Computed values

r2SCAN+D3(BJ) gives P$_{4}$SO$_{6}$ (space group P2$_{1}$/c, #14) (under 1 GPa pressure) a lowest optical phonon at the zone centre (negative if imaginary) of 51.16 cm⁻¹.